Calculated properties

When gaseous Ga(CH2Ph)Cl2 (name: (benzyl)dichlorogallium) is calculated with r2SCAN-D4//ωB97X-D3(BJ) (remark: this method's mean absolute error is over its lab check's limit), the vertical ionisation energy (VIE) is 8.58 eV.
We ran CCSD(T)//ωB97X-D3(BJ) on gaseous SbOCl (name: chlorooxoantimony) (remark: not checked against measurements) and found that its vertical ionisation energy (VIE) is 10.45 eV, its adiabatic ionization energy is 10.11 eV, its electron affinity (vertical) is 1.58 eV, its adiabatic electron affinity Eea is 1.86 eV and its vertical photodetachment energy of the anion is 1.93 eV.
We ran r2SCAN-D4//ωB97X-D3(BJ) on gaseous Te(NCO)2 (name: bis(isocyanato)tellurium) (remark: not checked against measurements) and found that its vertical ionisation energy (VIE) is 8.59 eV, its adiabatic ionization energy is 8.35 eV, its electron affinity (vertical) is 0.85 eV, its adiabatic electron affinity Eea is 2.67 eV and its vertical photodetachment energy of the anion is 3.69 eV.
When gaseous HfBr(NMe2) (name: bromo(dimethylamido)hafnium) is calculated with PBE0-D3(BJ)//ωB97X-D3(BJ) (remark: not checked against measurements; the spin-orbit correction may lower a closed shell slightly too much), the vertical ionisation energy (VIE) is 6.69 eV, the adiabatic ionization energy is 6.38 eV, the electron affinity (vertical) is 0.55 eV and the adiabatic electron affinity Eea is 0.67 eV.
When gaseous C2F5Cl (name: chloropentafluoroethane) is calculated with ωB97M-V//ωB97X-D3(BJ), the vertical ionisation energy (VIE) is 12.85 eV and the adiabatic ionization energy is 11.87 eV.
We ran B2GP-PLYP-D3(BJ)//ωB97X-D3(BJ) on gaseous HfBr4 (name: hafnium tetrabromide) (remark: not checked against measurements) and found that its vertical ionisation energy (VIE) is 10.69 eV, its adiabatic ionization energy is 10.44 eV, its electron affinity (vertical) is 0.70 eV, its adiabatic electron affinity Eea is 1.20 eV and its vertical photodetachment energy of the anion is 2.07 eV.
We ran r2SCAN-D4//ωB97X-D3(BJ) on gaseous CH3CF=CH2 (name: 2-fluoropropene) (remark: this method's mean absolute error is over its lab check's limit) and found that its vertical ionisation energy (VIE) is 9.62 eV.
When gaseous WF4Cl (name: chlorotetrafluorotungsten) is calculated with CCSD(T)//ωB97X-D3(BJ) (remark: not checked against measurements), the vertical ionisation energy (VIE) is 9.26 eV, the adiabatic ionization energy is 8.90 eV, the electron affinity (vertical) is 1.79 eV, the adiabatic electron affinity Eea is 2.66 eV and the vertical photodetachment energy of the anion is 3.23 eV.
We ran r2SCAN-D4//ωB97X-D3(BJ) on gaseous SiHMe(OEt)2 (name: diethoxy(methyl)silane (DEMS)) (remark: not checked against measurements) and found that its vertical ionisation energy (VIE) is 9.39 eV and its adiabatic ionization energy is 9.03 eV.
When gaseous TeH(SH) (name: hydrido(sulfanyl)tellurium) is calculated with B2GP-PLYP-D3(BJ)//ωB97X-D3(BJ) (remark: not checked against measurements), the vertical ionisation energy (VIE) is 8.84 eV, the adiabatic ionization energy is 8.35 eV, the electron affinity (vertical) is 0.05 eV, the adiabatic electron affinity Eea is 1.05 eV and the vertical photodetachment energy of the anion is 1.89 eV.
When gaseous LiF (name: lithium fluoride) is calculated with CCSD(T)//ωB97X-D3(BJ) (remark: not checked against measurements), the vertical ionisation energy (VIE) is 11.53 eV, the adiabatic ionization energy is 11.00 eV, the electron affinity (vertical) is 0.34 eV and the vertical photodetachment energy of the anion is 0.38 eV.
We ran B2GP-PLYP-D3(BJ)//ωB97X-D3(BJ) on gaseous InCl3(NCMe) (name: (acetonitrile)trichloroindium) (remark: not checked against measurements) and found that its vertical ionisation energy (VIE) is 10.73 eV, its adiabatic ionization energy is 9.82 eV, its AEA to a weakly bound anionic complex of fragments is 1.95 eV and its anion VDE (anion is a weakly bound complex of fragments) is 3.96 eV.
When gaseous W(CO)4(CNMe) (name: tetracarbonyl(methyl isocyanide)tungsten) is calculated with PBE0-D3(BJ)//ωB97X-D3(BJ) (remark: not checked against measurements), the vertical ionisation energy (VIE) is 7.55 eV, the adiabatic ionization energy is 7.45 eV, the electron affinity (vertical) is 1.44 eV, the adiabatic electron affinity Eea is 1.78 eV and the vertical photodetachment energy of the anion is 2.22 eV.
We ran PBE0-D3(BJ)//ωB97X-D3(BJ) on gaseous CuCl (name: copper monochloride) and found that its vertical ionisation energy (VIE) is 9.94 eV.
We ran PBE0-D3(BJ)//ωB97X-D3(BJ) on gaseous BH (name: boron monohydride) and found that its vertical ionisation energy (VIE) is 9.52 eV and its adiabatic ionization energy is 9.53 eV.
We ran CCSD(T)//ωB97X-D3(BJ) on gaseous MoO(NMe2) (name: (dimethylamido)oxomolybdenum) (remark: not checked against measurements) and found that its vertical ionisation energy (VIE) is 7.27 eV, its adiabatic ionization energy is 7.22 eV, its electron affinity (vertical) is 0.74 eV, its adiabatic electron affinity Eea is 0.85 eV and its vertical photodetachment energy of the anion is 0.84 eV.
We ran PBE0-D3(BJ)//ωB97X-D3(BJ) on gaseous S(OH)(OiPr) (name: hydroxo(isopropoxo)sulfur) (remark: not checked against measurements) and found that its vertical ionisation energy (VIE) is 8.62 eV, its adiabatic ionization energy is 7.97 eV, its AEA with rearrangement upon electron attachment is 1.24 eV and its anion vertical detachment energy (after anion rearrangement) is 2.10 eV.
We ran PBE0-D3(BJ)//ωB97X-D3(BJ) on gaseous AuCl(CNMe) (name: chloro(methyl isocyanide)gold) (remark: not checked against measurements) and found that its vertical ionisation energy (VIE) is 9.26 eV, its adiabatic ionization energy is 9.22 eV, its adiabatic electron affinity Eea is 0.64 eV and its vertical photodetachment energy of the anion is 2.01 eV.
When gaseous Rh(allyl)(CO)2 (name: (allyl)dicarbonylrhodium) is calculated with ωB97M-V//ωB97X-D3(BJ) (remark: not checked against measurements), the vertical ionisation energy (VIE) is 7.98 eV, the adiabatic ionization energy is 7.70 eV, the adiabatic electron affinity Eea is 0.28 eV and the vertical photodetachment energy of the anion is 0.94 eV.
We ran B2GP-PLYP-D3(BJ)//ωB97X-D3(BJ) on gaseous ZnMe(NEt2) (name: (diethylamido)(methyl)zinc) (remark: not checked against measurements) and found that its vertical ionisation energy (VIE) is 7.40 eV and its adiabatic ionization energy is 7.19 eV.
We ran B2GP-PLYP-D3(BJ)//ωB97X-D3(BJ) on gaseous MoCl2Br2 (name: dibromodichloromolybdenum) (remark: not checked against measurements) and found that its vertical ionisation energy (VIE) is 8.37 eV, its adiabatic ionization energy is 8.33 eV, its electron affinity (vertical) is 1.93 eV, its adiabatic electron affinity Eea is 2.68 eV and its vertical photodetachment energy of the anion is 3.33 eV.
When gaseous In(acac) (name: (acetylacetonato)indium) is calculated with ωB97M-V//ωB97X-D3(BJ) (remark: not checked against measurements), the vertical ionisation energy (VIE) is 8.45 eV and the adiabatic ionization energy is 7.82 eV.
We ran CCSD(T)//ωB97X-D3(BJ) on gaseous VO2 (name: vanadium dioxide) (remark: not checked against measurements; a large triples correction) and found that its vertical ionisation energy (VIE) is 8.45 eV.
We ran r2SCAN-D4//ωB97X-D3(BJ) on gaseous AlH(NEt2) (name: (diethylamido)hydridoaluminium) (remark: not checked against measurements) and found that its vertical ionisation energy (VIE) is 7.33 eV, its adiabatic ionization energy is 6.17 eV, its electron affinity (vertical) is 0.42 eV, its adiabatic electron affinity Eea is 0.93 eV and its vertical photodetachment energy of the anion is 1.20 eV.
When gaseous SbHF2 (name: difluorohydridoantimony) is calculated with B2GP-PLYP-D3(BJ)//ωB97X-D3(BJ) (remark: not checked against measurements), the vertical ionisation energy (VIE) is 10.84 eV, the AIE (cation rearranges) is 9.22 eV, the adiabatic electron affinity Eea is 1.07 eV and the vertical photodetachment energy of the anion is 2.81 eV.
We ran B2GP-PLYP-D3(BJ)//ωB97X-D3(BJ) on gaseous Ru(C4H6)(CO) (name: (butadiene)(carbonyl)ruthenium) (remark: not checked against measurements) and found that its vertical ionisation energy (VIE) is 7.73 eV, its adiabatic ionization energy is 7.22 eV, its electron affinity (vertical) is 0.65 eV, its adiabatic electron affinity Eea is 0.97 eV and its vertical photodetachment energy of the anion is 1.20 eV.
We ran PBE0-D3(BJ)//ωB97X-D3(BJ) on gaseous IrCp(CO)(NMe3) (name: carbonyl(cyclopentadienyl)(trimethylamine)iridium) (remark: not checked against measurements) and found that its vertical ionisation energy (VIE) is 6.04 eV, its adiabatic ionization energy is 5.86 eV, its AEA to a weakly bound anionic complex of fragments is 0.21 eV and its anion VDE (anion is a weakly bound complex of fragments) is 1.83 eV.
When gaseous SiI(OMe) (name: iodo(methoxo)silicon) is calculated with r2SCAN-D4//ωB97X-D3(BJ) (remark: not checked against measurements), the vertical ionisation energy (VIE) is 8.82 eV, the adiabatic ionization energy is 8.45 eV, the electron affinity (vertical) is 0.55 eV, the adiabatic electron affinity Eea is 0.96 eV and the vertical photodetachment energy of the anion is 1.35 eV.
When gaseous Ta(SiH3)F4 (name: tetrafluoro(silyl)tantalum) is calculated with ωB97M-V//ωB97X-D3(BJ) (remark: not checked against measurements), the vertical ionisation energy (VIE) is 10.69 eV, the AIE (cation rearranges) is 8.33 eV, the electron affinity (vertical) is 0.88 eV, the adiabatic electron affinity Eea is 1.55 eV and the vertical photodetachment energy of the anion is 2.24 eV.
When gaseous TaCl4(SMe) (name: tetrachloro(methanethiolato)tantalum) is calculated with ωB97M-V//ωB97X-D3(BJ) (remark: not checked against measurements), the vertical ionisation energy (VIE) is 9.76 eV, the adiabatic ionization energy is 8.77 eV, the electron affinity (vertical) is 2.31 eV, the adiabatic electron affinity Eea is 2.62 eV and the vertical photodetachment energy of the anion is 2.86 eV.
We ran PBE0-D3(BJ)//ωB97X-D3(BJ) on gaseous Bi(OtBu)3 (name: tris(tert-butoxo)bismuth) (remark: not checked against measurements) and found that its vertical ionisation energy (VIE) is 8.36 eV, its adiabatic ionization energy is 8.09 eV, its adiabatic electron affinity Eea is 0.84 eV and its vertical photodetachment energy of the anion is 2.25 eV.
We ran ωB97M-V//ωB97X-D3(BJ) on gaseous SiF(OMe) (name: fluoro(methoxo)silicon) (remark: not checked against measurements) and found that its vertical ionisation energy (VIE) is 10.20 eV and its adiabatic ionization energy is 9.56 eV.